Computed values

Task: estimate the HSE06 result for orthorhombic Mg2CdTeSe2 in Cmc2_1, no. 36.
Answer: net spin moment 0.0 Bohr magnetons per atom

Q: What does r2SCAN give for monoclinic AlCrO3 in P2_1/m, no. 11?
A: The bulk modulus B is 161 GPa.

Task: estimate the LDA result for the point defect Cl_i in rhombohedral Ti3NbC2 in R-3m, no. 166.
Answer: binding energy of an extra chlorine atom to the host lattice 1.98 eV, volume change on inserting one Cl atom 12.4 Å3 and change in the cell's net magnetic moment due to a single chlorine interstitial 0.00 μ_B

Task: estimate the LDA result for hexagonal BaPt3Ga2 in P6/mmm, no. 191.
Answer: net spin moment 0.0 Bohr magnetons per atom

Task: estimate the r2SCAN+rVV10 result for orthorhombic Sm5In2Te2 in Cmce, no. 64 (remark: 4f moments left out).
Answer: site magnetic moment (max.) 0.34 μ_B, saturation magnetic polarisation Js 0.13 T, absolute value of the spin polarization at EF 68 % and FM stabilisation energy against the most favourable competing order 10 meV per magnetic atom

Q: What does HSE06 give for monoclinic La24ThTi11O60 in Pm, no. 6?
A: The calculated band gap is 5.1 eV.

Task: estimate the r2SCAN+rVV10 result for monoclinic Zr2TiN2 in C2/m, no. 12.
Answer: density ρ 6.40 g/cm³, formation energy ΔEcp relative to the most competing phases 9 meV/atom, E_coh per atom 6.99 eV atom⁻¹ and density of states at the Fermi energy 0.35 per eV per atom

Task: estimate the HSE06 result for Cu16Cd7BeSi8S32 in Cm.
Answer: volume per atom 19 Å³/atom

Q: What does r2SCAN give for the (221) surface of CsCl-type CsF in Pm-3m (remark: perhaps lowered by a distortion)?
A: The surface energy is 0.2 J/m2.

Q: What does the study of doping limits (r2SCAN+rVV10, against HSE06's band edges) give for monoclinic Ba2ZnO3 in C2/c, no. 15?
A: The E_pin(p-type) − E_VBM is 0.32 eV.

Q: What does r2SCAN give for the neutral point defect Vac_Ba in orthorhombic BaPtCuAl5 in Imm2, no. 44?
A: The change in net magnetic moment per vacancy is 0.00 μ_B.

Task: estimate the r2SCAN result for cubic Sc4Co3Ru in Im-3m, no. 229.
Answer: net spin moment 0.0 Bohr magnetons per atom

Task: estimate the r2SCAN result for a (110) slab of monoclinic Sr2Pd2In in C2/c, no. 15.
Answer: surface energy 0.7 J/m2

Q: What does r2SCAN give for monoclinic TbDyC4 in C2/m, no. 12?
A: The bulk modulus B is 124 GPa.

Q: What does BEEF-vdW, on RPBE's structures give for a (111) slab of cubic Ni7Si in Fm-3m, no. 225?
A: The ΔE_ads of H* (DFT, BEEF-vdW) is -0.50 eV, the ΔE_ads of S* (DFT, BEEF-vdW) is -1.89 eV and the E_ads(H) − E_ads(S) (BEEF-vdW) is 1.39 eV.

Q: What does r2SCAN give for the (010) surface of Ag2CdSnSeS3 in Pc?
A: The ionization energy is 5.8 eV.